Computed values

Task: estimate the r2SCAN result for the (10-14) surface of MgScAlO4 (R3m) (remark: may be polar).
Answer: surface energy per unit area 1.7 J/m2

Q: What does PBEsol give for the (001) facet of HgAu3V10Nb2 (Pmmm, orthorhombic)?
A: The surface energy per unit area is 2.4 J/m2.

Q: What does r2SCAN give for the (11-20) surface of Cd3AsI3 (R3m)?
A: The surface energy per unit area is 0.1 J/m2.

Q: What does r2SCAN+rVV10 give for the (100) facet of TlLiBr4 (I-4, tetragonal)?
A: The surface energy per unit area is 0.2 J/m2.

Q: What does r2SCAN give for the (102) facet of MoWB (P4/mbm, tetragonal)?
A: The surface energy per unit area is 3.4 J/m2.

Q: What does r2SCAN give for the (111) facet of Fe2Mn3SiC (Fd-3m, cubic)?
A: The surface energy per unit area is 1.9 J/m2.

Task: estimate the r2SCAN result for the (01-12) facet of GeV2S4 (P-3m1, trigonal) (remark: may be polar).
Answer: surface energy per unit area 0.7 J/m2

Task: estimate the r2SCAN+rVV10 result for the (010) facet of P2O5 (Pmn2_1, orthorhombic).
Answer: surface energy per unit area 0.1 J/m2

Task: estimate the r2SCAN result for the (041) surface of MAB phase Mn2AlB2 (Cmmm).
Answer: surface energy per unit area 1.9 J/m2

Task: estimate the r2SCAN result for the (213) facet of Pt3Fe5 (I4/mmm, tetragonal).
Answer: surface energy per unit area 2.1 J/m2

Q: What does r2SCAN+rVV10 give for the (120) facet of Mg2(CH2O2N)(BO3) (Ama2, orthorhombic) (remark: may be polar)?
A: The surface energy per unit area is 0.8 J/m2.

Task: estimate the r2SCAN result for the (111) facet of Ru3TaB (Pm-3m, cubic).
Answer: surface energy per unit area 2.7 J/m2

Q: What does r2SCAN give for the (100) facet of MnTi12Sc3C16 (Im-3m, cubic)?
A: The surface energy per unit area is 1.6 J/m2.

Task: estimate the r2SCAN+U result for the (10-13) facet of Ta2Mn4O9 (P-3c1, trigonal).
Answer: surface energy per unit area 1.0 J/m2

Q: What does r2SCAN give for the (102) facet of AlMg2CuTe4 (I-4, tetragonal)?
A: The surface energy per unit area is 0.4 J/m2.

Task: estimate the r2SCAN result for the (10-11) facet of K6RbCs2P3 (P-3m1, trigonal) (remark: perhaps lowered by a distortion).
Answer: surface energy per unit area 0.2 J/m2

Task: estimate the r2SCAN result for the (11-20) surface of Zn5MnO5(OH)6F (P3m1) (no spin).
Answer: surface energy per unit area 0.3 J/m2

Task: estimate the r2SCAN result for the (0001) facet of Al2MnScSi2 (P6_3/mmc, hexagonal).
Answer: surface energy per unit area 1.5 J/m2

Q: What does r2SCAN give for the (001) facet of InCo2Sc2 (P4/mbm, tetragonal)?
A: The surface energy per unit area is 1.5 J/m2.

Task: estimate the r2SCAN result for the (101) facet of AlFe (P4/mmm, tetragonal).
Answer: surface energy per unit area 1.8 J/m2

Q: What does r2SCAN give for the (110) facet of ZrSc2O (Cmmm, orthorhombic)?
A: The surface energy per unit area is 1.6 J/m2.

Q: What does r2SCAN give for the (10-11) facet of Ga2Fe6Nb3Zr (P3m1, trigonal)?
A: The surface energy per unit area is 2.5 J/m2.

Task: estimate the r2SCAN result for the (111) facet of NiCoCr3GeC (F-43m, cubic).
Answer: surface energy per unit area 2.1 J/m2

Q: What does r2SCAN give for the (110) facet of Ta4C3 (P4_122, tetragonal)?
A: The surface energy per unit area is 2.1 J/m2.

Task: estimate the r2SCAN result for the (331) facet of delta-TiH2 (Fm-3m, cubic).
Answer: surface energy per unit area 1.5 J/m2

Task: estimate the r2SCAN result for the (100) surface of Ca2AuRuO6 (Imma) (remark: may be polar).
Answer: surface energy per unit area 1.1 J/m2

Task: estimate the r2SCAN result for the (312) facet of InAgI2 (I4/mcm, tetragonal).
Answer: surface energy per unit area 0.1 J/m2

Task: estimate the r2SCAN result for the (01-15) facet of NiTiGe (R3m, rhombohedral) (spin polarisation off).
Answer: surface energy per unit area 2.2 J/m2

Task: estimate the r2SCAN result for the (111) surface of KPb4B3N6 (Im-3m).
Answer: surface energy per unit area 0.1 J/m2

Q: What does r2SCAN+rVV10 give for the (101) facet of ZrCa2S4 (Pbam, orthorhombic)?
A: The surface energy per unit area is 0.8 J/m2.

Q: What does r2SCAN give for the (10-11) facet of Mn3VNb2 (R-3m, rhombohedral)?
A: The surface energy per unit area is 2.5 J/m2.

Q: What does r2SCAN+rVV10 give for the (001) facet of Bi3Fe (Pnma, orthorhombic)?
A: The surface energy per unit area is 0.3 J/m2.